Calculated properties

Task: estimate the DFT (r2SCAN) result for Rb2Sr(SeO4)2 in R-3m.
Answer: G 20 GPa and E-modulus 51 GPa

Q: What does DFT (r2SCAN) give for cubic nickel diarsenide?
A: The G is 75 GPa and the E-modulus is 187 GPa.

Task: estimate the DFT (r2SCAN) result for Th3AlC3 in P4/mmm.
Answer: G 83 GPa and E-modulus 207 GPa

Q: What does r2SCAN+U give for ScVO3 in Pnma?
A: The G is 82 GPa and the E-modulus is 217 GPa.

Task: estimate the r2SCAN+rVV10 result for MgTe2O5 in Pbcn, orthorhombic.
Answer: G 42 GPa and E-modulus 104 GPa

Task: estimate the r2SCAN+U+rVV10 result for sarcopside-type nickel phosphate.
Answer: G 67 GPa and E-modulus 167 GPa

Task: estimate the DFT (PBEsol) result for Zr6CoAl2 in P-62m, hexagonal.
Answer: G 55 GPa and E-modulus 142 GPa

Task: estimate the r2SCAN+U result for Li4Ni3Sn5O16 in P1, triclinic.
Answer: G 70 GPa and E-modulus 180 GPa

Task: estimate the DFT (r2SCAN) result for Cd2Ge2As3N in C2.
Answer: G 32.9 GPa and E-modulus 86 GPa

Q: What does DFT (r2SCAN) give for Au4Sb2O5 in Pnna, orthorhombic?
A: The G is 22 GPa and the E-modulus is 56 GPa.

Task: estimate the r2SCAN+D4 result for MoBrCl3 in C2/m, monoclinic.
Answer: G 9 GPa and E-modulus 23 GPa

Task: estimate the DFT (r2SCAN) result for Nb3Ir in Pm-3n.
Answer: G 111 GPa and E-modulus 288 GPa

Q: What does DFT (r2SCAN) give for MgCd in Pmma?
A: The G is 28 GPa and the E-modulus is 70 GPa.

Q: What does DFT (r2SCAN) give for Zr3Ta2C5 in R-3m, rhombohedral?
A: The G is 204.1 GPa and the E-modulus is 490 GPa.

Task: estimate the DFT (r2SCAN) result for Mg2CdO3 in P-3m1.
Answer: G 90 GPa and E-modulus 227 GPa

Task: estimate the r2SCAN+rVV10 result for LiPbCl3 in R3c, rhombohedral.
Answer: G 11 GPa and E-modulus 28 GPa

Task: estimate the DFT (r2SCAN) result for Rb2ZnH4 in Pnma, orthorhombic.
Answer: G 11 GPa and E-modulus 28 GPa

Task: estimate the r2SCAN+rVV10 result for BaSiTeO6 in P312, trigonal.
Answer: G 57 GPa and E-modulus 149 GPa

Task: estimate the DFT (r2SCAN) result for HfTa3C4 in Pm-3m.
Answer: G 228 GPa and E-modulus 551 GPa

Task: estimate the DFT (r2SCAN) result for yttrium ruthenate in Fd-3m, cubic.
Answer: G 97 GPa and E-modulus 251 GPa

Task: estimate the DFT (r2SCAN) result for monoclinic magnesium pyroborate.
Answer: G 67 GPa and E-modulus 172 GPa
In experiments on Mg2B2O5 (phase not stated), the Young's modulus is 264.6 GPa (single crystal, whisker, along whisker axis).

Task: estimate the DFT (r2SCAN) result for CaNiGa2 in Cmcm, orthorhombic.
Answer: G 40 GPa and E-modulus 100 GPa

Q: What does r2SCAN+rVV10 give for AgGa(SeO4)2 in R-3, rhombohedral?
A: The G is 31 GPa and the E-modulus is 79 GPa.

Q: What does DFT (r2SCAN) give for KSbTeO6 in P-31c, trigonal?
A: The G is 30 GPa and the E-modulus is 76 GPa.